Crystal & Symmetry & System & Functional & Remark & ΔE$_{sub}$ [eV] \\
\hline
TiSiC$_2$ & P3m1 & Nb-for-Ti substitution (site 1 of 2), 1 in 8 & DFT-PBE & - & 0.71 \\
η2-CuAl & C2/m & Ag-for-Cu substitution (site 3 of 3), 1 in 15 & DFT-PBEsol & - & 0.60 \\
SnHfO$_4$ & Cmmm & N-for-O substitution (next to 1 Hf and 2 Sn), 1 in 16 & SevenNet-l3i5 (machine-learned potential) & - & 4.77 \\
SnSi2Ge3 & Pmn21 & Al substituting for Si (site 1 of 2), 1 in 8 & DFT-r2SCAN & - & 0.12 \\
Zr$_6$Ba$_2$BCl$_{17}$ & I4/m & S-for-Cl substitution (site 4 of 4), 1 in 17 & DFT-PBEsol & doubtful & 1.92 \\
PdCs$_2$C$_2$ & P-3m1 & Ga-for-C substitution, 1 in 12 & DFT-PBE & doubtful: it includes the strain energy of another functional's geometry & 2.55 \\
WMoTe4 & P-6m2 & V substituting for W, 1 in 4 & rev-vdW-DF2 & - & -0.53 \\
Cs2HfCl6 & Fm-3m & S substituting for Cl, 1 in 24 & DFT-PBE & - & 3.10 \\
GaIn$_2$SbAs$_2$ & P3m1 & Ge-for-Ga substitution (next to 3 As and 1 Sb), 1 in 6 & DFT-PBE & doubtful & 0.93 \\
Hf$_5$Si$_3$N & P6$_3$/mcm & Zr-for-Hf substitution (8-fold site), 1 in 20 & MACE-MPA-0 (machine-learned potential) & - & -0.13 \\
ZnMg$_5$O$_6$ & C2/m & N-for-O substitution (next to 5 Mg and 1 Zn), 1 in 12 & DFT-PBEsol & doubtful: it includes the strain energy of another functional's geometry & 5.38 \\
NbTaLi$_2$O$_6$ & R3 & Mo-for-Ta substitution, 1 in 4 & DFT-r2SCAN & doubtful & 4.23 \\
TaNbW2Se8 & Pmm2 & As substituting for Se (site 3 of 4), 1 in 16 & r2SCAN+rVV10 & doubtful: it includes the strain energy of another functional's geometry & 1.76 \\
Pt2HgSe3 & P-3m1 & In substituting for Pt (4-fold site), 1 in 12 & PET-OMAD-S (machine-learned potential) & - & 0.54 \\
GeSi$_2$ & P1 & In-for-Si substitution (site 4 of 8), 1 in 16 & MACE-MPA-0 (machine-learned potential) & - & 0.99 \\
Al$_2$GaInO$_6$ & R3 & Sn-for-Al substitution (site 2 of 2), 1 in 8 & SevenNet-0 (machine-learned potential) & - & 4.64 \\
Ge$_3$Si$_3$N$_8$ & P-6 & Sb-for-Ge substitution, 1 in 6 & RPBE & doubtful: it includes the strain energy of another functional's geometry & 3.67 \\
W$_2$NbTaS$_8$ & P1 & Mo-for-W substitution (site 2 of 2), 1 in 4 & DFT (LDA) & doubtful: it includes the strain energy of another functional's geometry & -0.26 \\
AlGaO$_3$ & Cm & Ti-for-Ga substitution (4-fold site), 1 in 6 & DFT-PBEsol & - & -1.18 \\
CoSnO$_2$ & R-3m & In-for-Sn substitution, 1 in 7 & PET-OMAD-S (machine-learned potential) & - & -0.16 \\
antifluorite Rb2Te & Fm-3m & S substituting for Te, 1 in 8 & PW91 & doubtful: it includes the strain energy of another functional's geometry & 0.05 \\
GeCS4 & I-4 & Al substituting for Ge, 1 in 5 & DFT-r2SCAN & - & -0.80 \\
Al$_4$In$_4$P$_4$Sb$_3$As & R3m & Cd-for-In substitution (next to 3 P and 1 Sb), 1 in 8 & DFT-PBE & - & 0.68 \\
hexagonal cesium magnesium chloride & - & Rb-for-Cs substitution, 1 in 6 & MACE-MPA-0 (machine-learned potential) & - & 0.20 \\